Relaxed structures from a DFT study of the aqueous cleavage of the Al-O bond of Al(OH)2(H2O)-OSi(OH)3 (a cluster model of a silicate of Al) by acetic acid; 3 further explicit waters

They can include metastable forms and fragments. Learned potentials proposed many of the starting structures.

An intermediate (1 Al, 2 C, 17 H, 12 O and 1 Si atoms, singlet), relaxed in B3LYP-D4 in a continuum of water:
33
pbc="F F F"
O 1.654 -0.179 -3.018
Si 1.741 -0.275 -1.391
O 1.967 -1.803 -0.898
O 2.91 0.789 -1.006
O 0.325 0.221 -0.656
Al -0.857 -0.513 0.813
O 0.443 -1.73 1.182
O -0.219 1.061 1.745
O -1.951 -0.99 2.154
O -1.823 -1.522 -0.658
C -2.541 -0.502 -0.902
C -3.553 -0.474 -1.998
O -2.311 0.521 -0.172
O 2.601 -0.963 2.603
O 2.4 1.475 1.571
O -0.696 2.536 -1.269
H 1.14 -0.848 -3.495
H 1.432 -1.989 -0.062
H 2.861 1.138 -0.081
H 0.105 -2.531 1.606
H 0.748 1.318 1.687
H 0.007 1.141 -0.934
H -2.828 -0.587 2.153
H -1.586 2.202 -1.042
H -3.069 -0.031 -2.886
H -4.403 0.164 -1.723
H -3.887 -1.488 -2.251
H 1.803 -1.283 2.098
H 3.342 -1.489 2.266
H 2.827 2.188 2.071
H 2.625 0.619 2.035
H -0.474 1.097 2.681
H -0.731 2.727 -2.22

An intermediate (1 Al, 2 C, 17 H, 12 O and 1 Si atoms, singlet), relaxed in B3LYP-D4 in a continuum of water:
33
pbc="F F F"
O 2.59 -0.661 -2.578
Si 2.182 -0.95 -1.024
O 1.867 -2.534 -0.896
O 3.367 -0.373 -0.07
O 0.759 -0.175 -0.606
Al -0.783 -0.78 0.454
O -0.138 -2.442 0.725
O -0.219 0.192 1.876
O -2.517 -1.274 1.336
O -1.65 -1.324 -1.316
C -2.122 -0.15 -1.421
C -2.902 0.308 -2.606
O -1.849 0.634 -0.449
O 2.415 0.134 2.368
O -0.009 2.837 1.502
O 0.88 2.351 -0.978
H 3.107 0.132 -2.786
H 1.097 -2.692 -0.255
H 3.096 -0.184 0.874
H 0.168 -2.616 1.626
H -0.094 1.86 1.693
H 0.765 0.84 -0.775
H -2.471 -1.966 2.017
H 0.22 2.657 -1.62
H -3.697 1 -2.296
H -3.317 -0.544 -3.158
H -2.213 0.86 -3.268
H 2.59 -0.587 2.991
H 1.424 0.128 2.228
H 0.679 3.157 2.105
H -3.066 -0.561 1.703
H -0.717 0.053 2.693
H 0.558 2.67 -0.09

The products' complex (1 Al, 2 C, 17 H, 12 O and 1 Si atoms, singlet), relaxed in B3LYP-D4 in a continuum of water:
33
pbc="F F F"
O -3.729 1.954 -2.465
Si -2.448 1.536 -1.539
O -2.008 2.888 -0.699
O -2.885 0.418 -0.449
O -1.234 1.023 -2.507
Al 0.721 -0.457 0.252
O -0.916 -0.601 0.947
O 0.96 0.524 -1.22
O 0.412 -1.984 -0.93
O 2.505 -0.582 3.013
C 2.645 -1.479 2.164
C 3.571 -2.644 2.393
O 2.019 -1.49 1.024
O 1.247 1.039 1.383
O -1.224 -1.7 -2.975
O -0.665 2.839 1.737
H -4.09 1.31 -3.092
H -1.68 3.656 -1.192
H -2.147 -0.019 0.085
H -1.039 -0.12 1.777
H 1.361 1.388 -1.054
H 0.205 -2.828 -0.499
H -0.21 -1.896 -1.718
H -0.342 0.852 -2.046
H 4.322 -2.672 1.587
H 2.996 -3.581 2.335
H 4.07 -2.57 3.367
H 0.542 1.721 1.59
H 1.65 0.685 2.218
H -0.809 -1.928 -3.821
H -1.316 -0.719 -2.984
H -1.305 2.591 2.421
H -1.179 2.848 0.897

The reactants' complex (1 Al, 2 C, 17 H, 12 O and 1 Si atoms, singlet), relaxed in B3LYP-D4 in a continuum of water:
33
pbc="F F F"
O -2.751 -0.828 -0.619
Si -2.067 -0.595 0.852
O -1.825 1.02 1.149
O -3.186 -1.066 1.963
O -0.655 -1.307 1.023
Al 1.039 -1.516 0.621
O 1.775 -0.066 -0.271
O 2.029 -2.93 0.953
O 1.542 -0.688 2.344
O -0.845 -0.746 -2.549
C -0.359 0.392 -2.867
C -1.208 1.29 -3.736
O 0.768 0.796 -2.472
O 2.301 2.238 0.914
O 0.305 1.635 2.704
O 0.594 -2.287 -1.108
H -2.14 -0.792 -1.395
H -2.581 1.622 1.081
H -3.587 -1.942 1.864
H 2.023 0.78 0.21
H 2.476 -2.967 1.808
H 2.487 -0.568 2.533
H 1.09 0.176 2.57
H 0.045 -1.684 -1.73
H -1.629 0.72 -4.577
H -2.054 1.654 -3.13
H -0.638 2.152 -4.106
H 1.64 2.201 1.642
H 3.165 2.276 1.353
H 0.06 1.962 3.583
H -0.539 1.507 2.201
H 1.395 0.207 -1.179
H 1.329 -2.645 -1.63
